DFT results

HISS run on tungsten substituting for gallium together with added hydrogen near the amorphous HfO2/amorphous InGa3Zn2O8 interface, within non-crystalline InGa3Zn2O8, 5.8 Å from interface no. 1 (remark: one site in one model; shallow levels aren't counted; includes a wider rearrangement of the stack) finished: stable charge state q at EF = EV (amorphous InGa3Zn2O8) = 4 e, stable defect charge for the Fermi level at the bottom of the conduction band of amorphous InGa3Zn2O8 = 3 e
r²SCAN run on a Ga vacancy with added 2 H near the interface of amorphous Al2O3 on amorphous InGa3Zn2O8, 2.2 Å into the amorphous InGa3Zn2O8 from interface 1 (remark: one site in one model; shallow levels aren't counted; includes a wider rearrangement of the stack) finished: stable charge state q at EF = EV (amorphous InGa3Zn2O8) = 2 e, stable defect charge for the Fermi level at the bottom of the conduction band of amorphous InGa3Zn2O8 = -1 e